Calculated properties

## NaVO2 (C2/m, #12)
MACE-MPA-0 (machine-learned potential) results
volume per atom: 11.2 A^3/atom

## PbSnBr4 (P4/nmm, #129)
r2SCAN+rVV10 results
orientationally averaged effective hole mass (harmonic average): 1.106 m_0